Computed values

HSE06 on r²SCAN geometries predicts that an O atom (bonded to 3 In; 3.25 Å from the defect) at interstitial H (charge -1; as a hydroxyl; nearest metals In at 2.5 Å, In at 2.6 Å, In at 2.8 Å, In at 2.9 Å and In at 3.3 Å) in a-In-Zn-O (cation ratio In:Zn = 1:2) (remark: such values missed their lab check; a learned potential made the glass; metals trap two of the electrons, and in HSE06 such forms are almost never as stable as charge +1; includes a lasting rearrangement of the glass) has a quadrupole coupling C_Q of ¹⁷O of 5.24 MHz. B2GP-PLYP-D3(BJ)//ωB97X-D3(BJ) gives gaseous MnCp(CO)2(OH2) (name: aquadicarbonyl(cyclopentadienyl)manganese) (remark: not checked against measurements; the double hybrid and the other functionals disagree) an adiabatic ionization energy of 7.15 eV. transition-state theory on RPBE with r²SCAN+rVV10's prefactor predicts that a single In adatom on Au(111) (remark: the same calculation in r2SCAN+rVV10 missed its lab check on barriers; only a scale, as the barrier is under 3 kT) has a rate per path of hopping in the easiest direction (25 °C) of 2.6e+11 s⁻¹, a rate per path of hopping in the easiest direction (100 °C) of 3.4e+11 s⁻¹, a rate per path of hopping in the easiest direction (250 °C) of 4.7e+11 s⁻¹ and a rate per path of hopping in the easiest direction (400 °C) of 5.7e+11 s⁻¹. HSE06 hybrid DFT gives Ir(Al) in alpha-aluminum(III) oxide (charge -1, spin 1/2, about C1 symmetry, nucleus: O with 3 Al at 1.83 to 2.00 Å and 1 Ir at 2.08 Å, 2.08 Å from the atom with the most spin) an isotropic ¹⁷O hyperfine coupling a of -8.09 MHz, an axial ¹⁷O hyperfine coupling b (A∥ = a + 2b) of -1.96 MHz, a quadrupole coupling eQVzz/h of ¹⁷O of 2.92 MHz, a field-gradient asymmetry η of 0.89, a net spin on the atom (in its Voronoi cell) of 0.008 electrons and a net s spin on the atom (in its PAW sphere) of 0.001 electrons. r²SCAN+rVV10 on rev-vdW-DF2 geometries predicts that an ordered monolayer of the carboxylic acid C9H18O2 (R-COOH → RCOO* + ½ H2, R = octyl) on clean rhenium (0001) surface (coverage 4.36 molecules nm⁻², 2 per surface cell) (remark: this kind of calculation missed its lab check; such changes were mostly too negative) has a change in work function on coating of -1.91 eV. HSE06 on r²SCAN+rVV10 geometries gives an SnS-type monolayer of Sn2SeTe (Sn and Se above, Sn and Te below) (relaxed from a polar start) (remark: not checked against measurements) a valence band maximum relative to the vacuum above (at 0.82 of the way from Γ to X) of -4.377 eV and a conduction band minimum relative to the vacuum above (at 0.84 of the way from Γ to Y) of -3.170 eV. harmonic transition-state theory on rev-vdW-DF2 predicts that Ni(CH₂CHCH₂)₂* → Ni(CH₂CHCH₂)* + CH₂CHCH₂* on the (111) face of NiSi, Ni/Si-terminated, with 5.2 I nm⁻² preadsorbed (1.16 nm² of surface per periodic cell) (remark: this method missed its lab check on clean surfaces' barriers; the layer rearranges into a higher form than its reference, and a lower one may exist; the saddle has no imaginary mode on a rigid slab; the surface itself rearranges; may be too fast, as any rise to the separated fragments isn't counted) has a log10 of the forward rate constant in s⁻¹ (200 °C) of 10.0, a log10 of the forward rate constant in s⁻¹ (300 °C) of 10.5 and a log10 of the forward rate constant in s⁻¹ (400 °C) of 10.9. B3LYP-D4/C-PCM predicts that the first intermediate in the aqueous cleavage of the Si-P bond of Si(OH)3-PH2 (a cluster model of phosphorus-doped silicon) by HF2⁻ (3 further explicit waters, etchant at 1 mol/L, associative path; at this point: adduct) has a Si-P distance (bond to the leaving group) of 2.288 Å, a Si-F distance (new bond) of 1.764 Å and an angle between the new bond and the bond to the leaving group of 88 degrees. transition-state theory with Eckart tunneling on CCSD(T)//ωB97X-D3(BJ) predicts that the gas-phase ligand-exchange reaction TaH₂Cl₃ + SiH₄ → TaH₃Cl₂ + SiH₃Cl (remark: not checked against measurements; its basis overbinds saddles with such heavy atoms, so the barrier is probably too low) has a log10 of the rate constant in cm³ molecule⁻¹ s⁻¹ (100 °C, high-pressure limit) of -24.5, a log10 of the rate constant in cm³ molecule⁻¹ s⁻¹ (200 °C, high-pressure limit) of -22.1, a log10 of the rate constant in cm³ molecule⁻¹ s⁻¹ (300 °C, high-pressure limit) of -20.6 and a log10 of the rate constant in cm³ molecule⁻¹ s⁻¹ (400 °C, high-pressure limit) of -19.5. a mean-field microkinetic model on r²SCAN+rVV10//rev-vdW-DF2 (worse than guessing on published processes) gives thermal atomic layer deposition of MoSi₂ from MoCl₄ followed by Si₃H₈ on the Mo/Si-terminated (110) surface of tetragonal MoSi₂ (doses: 10 Pa for 2 s then 100 Pa for 10 s, with 5 s purges) (remark: this model missed its lab check; self-limited growth) a net Mo growth per cycle (300 °C) of 1.2 atoms/nm² and a net Si growth per cycle (300 °C) of 2.5 atoms/nm². r2SCAN meta-GGA predicts that a Ga atom (bonded to 5 O; 3.18 Å from the defect) at an O vacancy (charge 0; the missing O was bonded to 2 Ga and 1 Zn; nearest metals Ga at 1.4 Å, Ga at 1.6 Å, Zn at 2.3 Å, Ga at 2.8 Å and Ga at 3.2 Å) in a-Ga-Zn-O (cation ratio Ga:Zn = 5:1) (remark: not checked against measurements; a learned potential made the glass; with the core hole its sign may differ) has an initial-state Ga 1s binding-energy shift (relative to its element's mean in the defect-free film) of -0.36 eV and an initial-state Ga 1s binding-energy shift (relative to the same atom without the defect) of -0.06 eV. LDA on r²SCAN+rVV10 geometries predicts that a free-standing (001) slab of polar orthorhombic (Pca21) HfO₂ with 6 cation layers (polar axis c, 1×2 cell, with 2 × (OH⁻ added on the positive face and H⁺ added on the negative face), doped with 2 N for O and 1 O vacancy per 52 Å² cell, dopants in the outermost cation layer at the polarization's negative face) (remark: not checked against measurements) has a solution energy (taking up NH3 and giving off H2O) of 1.969 eV per N. r2SCAN meta-GGA predicts that N on O's site next to Sn on Si's site in α-quartz SiO2 (P3221) (in its lowest form at each charge) (remark: not checked against measurements) has a lowest principal value of the elastic dipole (positive if it expands the crystal) (charge -1, Fermi level at the valence band top) of 0.1 eV, a middle principal value of the elastic dipole (positive if it expands the crystal) (charge -1, Fermi level at the valence band top) of 4.3 eV and a highest principal value of the elastic dipole (positive if it expands the crystal) (charge -1, Fermi level at the valence band top) of 8.8 eV. PBEsol on HSE06 geometries predicts that the Hf(Al)-O(N) complex in w-aluminium nitride (charge -1, spin 1/2, about Cs symmetry, nucleus: Al with 4 N at 1.86 to 1.90 Å, 3.32 Å from the atom with the most spin, mean of 2 alike) (remark: the isotropic part lacks core polarization) has an isotropic ²⁷Al hyperfine coupling a of 28.7 MHz and an axial ²⁷Al hyperfine coupling b (A∥ = a + 2b) of 1.51 MHz. r2SCAN meta-GGA gives an O atom (neighbours Ga at 1.92 Å (which has 4 O), Zn at 1.96 Å (4 O), Zn at 2.03 Å (3 O), Zn at 2.15 Å (5 O); 2.89 Å from the defect) at an O vacancy (charge 0; the missing O was bonded to 1 Ga and 2 Zn; nearest metals Ga at 1.5 Å, Zn at 1.7 Å, Zn at 2.2 Å, Zn at 3.1 Å and Zn at 3.2 Å) in amorphous In-Ga-Zn oxide (In:Ga:Zn = 1:1:4) (remark: not checked against measurements; a learned potential made the glass; with the core hole its sign may differ) an initial-state O 1s binding-energy shift (relative to its element's mean in the defect-free film) of 0.39 eV and an initial-state O 1s binding-energy shift (relative to the same atom without the defect) of 0.26 eV. RPBE//rev-vdW-DF2 gives the reaction Ti(N(CH3)2)3(Cp)* → Ti(cyclo[CCHCHCHCH])(N(CH3)2)3* + H* on Si-terminated C54-TiSi2(111) precovered with 7.7 CH3 per nm² (1.82 nm² cell) (remark: the barrier may be too high, as the path starts above the reactants' lowest state; the surface itself rearranges; the layer rearranges into a higher form than its reference, and a lower one may exist; the clean surface was searched harder than the layer; it binds differently on the clean surface) an energy of the transition state less that on the clean surface, both relative to the gas of 4.04 eV.